{"compound": "aqueous H⁺ dissociation ([Hg(SO4)(H2O)5] = [Hg(SO4)(OH)(H2O)2]⁻ + 2 H2O + H⁺)", "system": "ligand, in any protonation state: sulfate", "method": "r²SCAN-D4/SMD//B3LYP-D4 with 12 explicit outer waters", "remark": "the same calculation in ωB97M-V/SMD missed its lab check; the method's mean absolute error on like measurements is 2.6 log units", "pK_a at 25 °C": 1.9}
{"compound": "additional O atom in a-Ta50N32O18", "system": "single cell, lowest-energy site, Ta neighbors at 2.10, 2.12, 2.16 and 2.18 Å, no ZPE", "method": "RPBE on rescaled r²SCAN geometries", "remark": "not checked against measurements; the glass itself settled at a site, which makes this unsure; a most stable site has a host atom moved to another place, and a lower one may have been missed; a learned potential made the glass", "incorporation energy per atom at the most stable site (triplet O2 gas reference) [eV]": -3.83}